| Formula | Space group | System | Theory | Result | experiment |
|---|---|---|---|---|---|
| Br1 H2 Y1 | P21/m, #11 | - | r²SCAN+rVV10 | ρ 4.54 g cm⁻³; decomposition energy (negative if stable) 85 meV atom⁻¹; cohesive energy Ec 3.80 eV per atom | - |
| La10 Te9 | P4/m, #83 | - | r²SCAN+rVV10 | ρ 6.36 g cm⁻³; decomposition energy (negative if stable) 48 meV atom⁻¹; cohesive energy Ec 5.11 eV per atom; electronic DOS g(EF) 0.73 per eV per atom | - |
| Fe2NiPd | Pmmm | - | r2SCAN meta-GGA | ρ 9.21 g cm⁻³; cohesive energy Ec 4.61 eV per atom; electronic DOS g(EF) 0.587 per eV per atom | - |
| BiMg2AlO6 | C2 | - | r2SCAN meta-GGA | ρ 5.39 g cm⁻³; decomposition energy (negative if stable) 113 meV atom⁻¹; cohesive energy Ec 4.89 eV per atom | - |
| Ba1 Cu1 La1 O5 Tl1 | P4/nmm, #129 | - | r2SCAN meta-GGA | ρ 7.85 g cm⁻³; decomposition energy (negative if stable) 27 meV atom⁻¹; cohesive energy Ec 4.98 eV per atom | - |
| K1 La1 O5 Rb1 Sb1 | P4/nmm, #129 | - | r2SCAN meta-GGA | ρ 4.86 g cm⁻³; cohesive energy Ec 4.79 eV per atom | - |
| Au4 Ca1 La2 Sn3 | P3m1, #156 | - | r2SCAN meta-GGA | ρ 9.44 g cm⁻³; decomposition energy (negative if stable) 53 meV atom⁻¹; cohesive energy Ec 4.13 eV per atom; electronic DOS g(EF) 0.28 per eV per atom | - |
| Ag1 F3 Na1 | Cc, #9 | - | r2SCAN meta-GGA | ρ 4.33 g cm⁻³; cohesive energy Ec 3.29 eV per atom | - |
| B2 Ba1 F2 O3 | P63cm, #185 | - | DFT (PBE) | ρ 4.50 g cm⁻³; decomposition energy (negative if stable) 19 meV atom⁻¹; cohesive energy Ec 6.19 eV per atom | - |
| Bi5 Cs1 Ti3 | P6/mmm, #191 | - | DFT (PBEsol) | ρ 8.17 g cm⁻³; electronic DOS g(EF) 0.49 per eV per atom | - |
| As3 Mn4 O1 | Pm, #6 | - | r2SCAN meta-GGA | ρ 5.79 g cm⁻³; decomposition energy (negative if stable) 134 meV atom⁻¹; cohesive energy Ec 3.72 eV per atom; electronic DOS g(EF) 0.43 per eV per atom | - |
| Al1 Co1 Li2 O4 | P-3m1, #164 | - | r2SCAN meta-GGA | ρ 4.16 g cm⁻³; decomposition energy (negative if stable) 48 meV atom⁻¹; cohesive energy Ec 5.17 eV per atom | - |
| sodium metasilicate (Na2SiO3) | Cmc21, #36 | without spin polarization | r2SCAN meta-GGA | ρ 2.65 g cm⁻³; cohesive energy Ec 5.11 eV per atom | Na2SiO3 (orthorhombic, Cmc21): density = 2.61 g/cm³ (293 K) |
| Bi1 I1 La2 Te1 | R3m, #160 | - | r²SCAN+rVV10 | ρ 6.12 g cm⁻³; decomposition energy (negative if stable) 115 meV atom⁻¹; cohesive energy Ec 4.50 eV per atom | - |
| Be3 N9 Ti7 | R3m, #160 | - | DFT (PBE) | ρ 4.79 g cm⁻³; decomposition energy (negative if stable) 37 meV atom⁻¹; cohesive energy Ec 6.54 eV per atom; electronic DOS g(EF) 0.34 per eV per atom | - |
| As3 Ca1 Co4 | P4/mmm, #123 | - | DFT (PBE) | ρ 6.81 g cm⁻³; decomposition energy (negative if stable) 29 meV atom⁻¹; cohesive energy Ec 4.28 eV per atom; electronic DOS g(EF) 0.54 per eV per atom | - |